Ti₅Si₂C₃ MAX phase by r²SCAN → shear modulus 142 GPa, Young's modulus 339 GPa
LaNiO₄ in P1̄ by r²SCAN → net moment 0.0 μB per atom
Hf₄C₃Sb in P6₃/mmc by r²SCAN → shear modulus 112 GPa, Young's modulus 281 GPa
LaIn2Br5 in Pnma, (011) surface by r²SCAN → surface energy 0.1 J/m²